Calculated properties

compound & system & method & remark & shortest W-Al distance [Å] & shortest W-Cu distance [Å] & expansion normal to the boundary, relative to the clean one [Å] \\
\hline
W_Al substitution at the (101)[010] STGB in θ-CuAl$_2$ & number of solute atoms per unit GB area = 4.34 nm⁻² & DFT-r2SCAN & a lower structure of the clean boundary exists & 2.60 & 2.83 & -0.08 \\